Calculated properties

- BiSbSeTe2, 2D sheet: PW91 (remark: doubtful) directional harmonic mean hole mass ⟨1/mh*⟩⁻¹ 0.271 m_0
- YSc2InN4 (R3m, no. 160): r2SCAN directional harmonic mean hole mass ⟨1/mh*⟩⁻¹ 0.433 m_0
- In2Ga4ScAlSe12 (P1, no. 1): PBEsol directional harmonic mean hole mass ⟨1/mh*⟩⁻¹ 0.786 m_0
- YScTa2O8 (C2, no. 5), strained +6.75% in shear between [100] and [010]: PBE (remark: doubtful) directional harmonic mean hole mass ⟨1/mh*⟩⁻¹ 2.304 m_0
- W2Mo2S7Se (P3m1, no. 156), ε_biax = +2% in the (0001) plane: LDA (remark: doubtful: the gap is so narrow that the bands may be inverted) directional harmonic mean hole mass ⟨1/mh*⟩⁻¹ 0.748 m_0
- MgCd4ZnTe6 (Cm), +0.5% biaxial strain in the (001) plane: LDA directional harmonic mean hole mass ⟨1/mh*⟩⁻¹ 0.172 m_0
- Y2TaNbO8 (C2, no. 5), (100) plane strained biaxially by -2.25%, remaining dimensions unchanged: PBEsol (remark: doubtful) directional harmonic mean hole mass ⟨1/mh*⟩⁻¹ 2.071 m_0
- In2Al3P4As (R3m, no. 160): r2SCAN directional harmonic mean hole mass ⟨1/mh*⟩⁻¹ 0.289 m_0
- zinc(II) sulfate (F-43m, no. 216), under 3 GPa pressure: PBEsol (remark: doubtful) directional harmonic mean hole mass ⟨1/mh*⟩⁻¹ 7.353 m_0
- indium(II) telluride, 2D sheet: PBE (remark: doubtful) directional harmonic mean hole mass ⟨1/mh*⟩⁻¹ 2.518 m_0
- WSSe (P-6m2, no. 187): r2SCAN directional harmonic mean hole mass ⟨1/mh*⟩⁻¹ 0.667 m_0
- BaAl2ZrO6 (R32, no. 155): PBEsol directional harmonic mean hole mass ⟨1/mh*⟩⁻¹ 1.026 m_0